Simulation summary

formula; symmetry; case; theory; remark; result
Li6UO6; R-3m; -; Boltzmann equation in r2SCAN; -; "fraction of the phonon thermal conductivity carried by interband tunneling at 300 K (r2SCAN BTE) 4.96 %; lattice thermal conductivity anisotropy ratio κ_max/κ_min at 300 K (BTE, r2SCAN) 1.00; smallest principal value of the lattice thermal conductivity tensor at 300 K from the Boltzmann transport equation with r²SCAN 10.86 W/m-K; average phonon linewidth-to-frequency ratio at 300 K from the Boltzmann transport equation with r2SCAN 2.46 %; mean phonon thermal conductivity at 300 K calculated with the r2SCAN functional 10.87 W/m-K"
8H-BaMnO3; P63/mmc; (20-21) surface; r2SCAN+U; may be polar; surface energy 1.0 J/m^2